First-principles data

r2SCAN meta-GGA predicts that Sr3Zn9Ga2 (space group Immm) has an unscreened Drude plasma energy of 4.42 eV, a lowest principal unscreened plasma frequency of 3.93 eV, a lowest plasmon energy of 11.77 eV, a localised surface plasmon Q factor (−ε1/ε2) for 633 nm light of 0.51, a solar absorptivity of the opaque material of 30 % and a luminous transmittance of a 10 nm thick film of 21 %.
r2SCAN meta-GGA gives Ti6RhSb2 (space group P-62m) an unscreened Drude plasma energy of 3.07 eV, a lowest principal unscreened plasma frequency of 1.69 eV, a lowest plasmon energy of 17.10 eV, a localised surface plasmon Q factor (−ε1/ε2) for 633 nm light of 0.08, a solar absorptivity of the opaque material of 43 % and a luminous transmittance of a 10 nm thick film of 26 %.
r2SCAN meta-GGA predicts that SmNi2P2 (space group I4/mmm) has an unscreened Drude plasma energy of 4.42 eV, a lowest principal unscreened plasma frequency of 4.17 eV, a lowest plasmon energy of 18.23 eV, a solar absorptivity of the opaque material of 48 %, a luminous transmittance of a 10 nm thick film of 32 % and an energy width ΔE of the hyperbolic window of 0.00 eV.
r2SCAN meta-GGA gives Ba2NiRhIn4 (space group Amm2) an unscreened Drude plasma energy of 3.67 eV, a lowest principal unscreened plasma frequency of 3.42 eV, a lowest plasmon energy of 10.57 eV, a localised surface plasmon Q factor (−ε1/ε2) for 633 nm light of 0.25, a solar absorptivity of the opaque material of 43 % and a luminous transmittance of a 10 nm thick film of 38 %.
r2SCAN+rVV10 gives AuSn2Bi (space group R3m) an unscreened Drude plasma energy of 7.45 eV, a lowest principal unscreened plasma frequency of 6.33 eV, a lowest plasmon energy of 12.37 eV, a localised surface plasmon Q factor (−ε1/ε2) for 633 nm light of 1.2, a solar absorptivity of the opaque material of 21 % and a luminous transmittance of a 10 nm thick film of 21 %.
r2SCAN meta-GGA predicts that CaPt6Ga12 (space group R-3m) has an unscreened Drude plasma energy of 2.27 eV, a lowest plasmon energy of 15.34 eV, a solar absorptivity of the opaque material of 42 %, a luminous transmittance of a 10 nm thick film of 15 %, an energy width ΔE of the hyperbolic window of 0.00 eV and a mean imaginary part of the interband dielectric function from 800 to 2500 nm of 33.
r2SCAN meta-GGA gives Sc6Pd5Bi (space group Immm) an unscreened Drude plasma energy of 3.93 eV, a lowest principal unscreened plasma frequency of 3.62 eV, a lowest plasmon energy of 12.35 eV, a localised surface plasmon Q factor (−ε1/ε2) for 633 nm light of 0.24, a solar absorptivity of the opaque material of 45 % and a luminous transmittance of a 10 nm thick film of 51 %.
r2SCAN meta-GGA predicts that Sr2ScSnO6 (space group Fm-3m) has an unscreened Drude plasma energy of 1.87 eV, a lowest plasmon energy of 1.25 eV, an extent of the optically clear region above the plasmon energy of 4.87 eV, a solar absorptivity of the opaque material of 79 %, a luminous transmittance of a 10 nm thick film of 98 % and a mean imaginary part of the interband dielectric function from 800 to 2500 nm of 1.3.